First-principles data

According to r²SCAN, zinc blende AlP (+3.38% shear strain between [110] and [001]) has a minimum optical phonon frequency ω_min at the Γ point (imaginary modes negative) of 433.9 cm^-1.
At the Stillinger-Weber (force field) level, Cd3 Hg1 Se6 Zn2 (space group #8) shows a minimum optical phonon frequency ω_min at the Γ point (imaginary modes negative) of 56.39 cm^-1.